Compound; System; Method; Remark; Isotropic N-14 hyperfine coupling of the atom with the most spin (charge state +3) [MHz]
O-vacancy complex with 2 N in place of 2 neighboring O, near the interface between amorphous SiO2 and the amorphous InGaZnO4 beneath it; 1.6 Å into the amorphous SiO2 from interface 1; HSE; "one site in one model; this method missed its lab check"; 36.0